Calculated properties

We ran r2SCAN+rVV10 on a C atom (in C2H6InO3; bonded to 2 H, O and In) of the adsorbed product of the step O-InMe2* + O3 → O-InMe(CH2-OOOH)* (earlier: InMe3 binds at O-H and loses Me as CH4) on α-cristobalite SiO2(101) with 4.9 single silanols per nm² (coverage 0.61 per nm²) (remark: the product may have lower forms) and found that its C-H bond distance is 1.09 angstrom, its C-O bond distance is 1.43 angstrom, its C-In bond distance is 2.17 angstrom and its vertical position with respect to the top non-H surface atom prior to adsorption is 2.2 angstrom.